{"compound": "magnesite (magnesium carbonate)", "method": "rVV10, Reuss's bound, as under hydrostatic pressure", "bulk modulus B0 [GPa]": 109, "experiment": "bulk modulus 103 GPa (magnesite)"}
{"compound": "K2CrO4", "space_group": "Pnma", "method": "r2SCANh", "calculated smallest direct band-gap energy Eg,dir [eV]": 4.28}